r2SCAN+rVV10 predicts that monoclinic YTaO4(001) on a cubic AgCl(110) substrate has an interface dipole of -0.29 eV. r2SCAN+rVV10 predicts that rhombohedral BaSnF6(11-20) on a rhombohedral Sb2TeSe2(0001) substrate has an interface dipole of 0.18 eV. r2SCAN+rVV10 predicts that tetragonal MoSi2(001) on a trigonal SiO2(01-11) substrate has an interface dipole of -0.04 eV. r2SCAN+rVV10 predicts that a bilayer with Bi2Te3 on top of Sb2Te3 (remark: unreliable, as it has next to no gap) has an interface dipole of 0.014 eV.